ωB97M-V//ωB97X-D3(BJ) gives the gas-phase ion-pair formation e⁻ + Fe(CO)3(PF3) → Fe(CO)2(PF3)⁻ + CO⁺ + e⁻ (remark: not checked against measurements; the double hybrid and the other functionals disagree; a ground state's spin is unsure) a thermodynamic threshold (T = 0 K) of 13.96 eV. CCSD(T)//ωB97X-D3(BJ) gives the gas-phase dissociative ionization e⁻ + BBr3(thf) → BBr2(thf) + Br⁺ + 2 e⁻ (thf: tetrahydrofuran) (remark: not checked against measurements) a thermodynamic threshold (T = 0 K) of 15.80 eV. CCSD(T)//ωB97X-D3(BJ) gives the gas-phase dissociative electron attachment e⁻ + SnMe3(NHMe) → SnMe3⁻ + NHMe (remark: not checked against measurements) a thermodynamic threshold (T = 0 K) of 1.42 eV. r2SCAN-D4//ωB97X-D3(BJ) predicts that the gas-phase dissociative ionization e⁻ + SbH2(NHtBu) → SbH2⁺ + NHtBu + 2 e⁻ (remark: not checked against measurements) has a thermodynamic threshold (T = 0 K) of 10.98 eV.